HSE06 predicts that Pb2MgWO6 (Fm-3m) has a net magnetization of 0.00 μ_B/atom.
Boltzmann equation in PET-MAD, on a structure that the potential relaxed and DFT didn't gives CdBi2S3Cl2 (C2/m) (temperature: 300) a mean lattice thermal conductivity κ_L at 300 K (BTE, machine learning potential) of 1.07 W m⁻¹ K⁻¹, a κ_L along the highest-κ_L direction (BTE, MLIP, 300 K) of 1.66 W m⁻¹ K⁻¹, a phonon thermal conductivity κ_ph in the direction where it is lowest, from the Boltzmann equation with an ML potential at 300 K of 0.54 W m⁻¹ K⁻¹, a κ_ph anisotropy ratio (max/min, 300 K, MLFF + BTE) of 3.06, a κ_L,avg (300 K, isotopically pure, BTE, MLIP) of 1.08 W m⁻¹ K⁻¹ and an average fractional linewidth Γ/ω at T = 300 K from the phonon BTE with an ML potential of 7.4 %.
r2SCAN+rVV10 gives LiBO2 (C2) a net magnetization of 0.00 μ_B/atom.
r2SCAN with independent particles and HSE06's gap, where absorption reaches 1 per μm predicts that K4SeS (R-3m) (remark: by direct transitions alone, 0.20 eV above the indirect gap) has an absorption onset (α = 1 μm⁻¹) of 3.26 eV.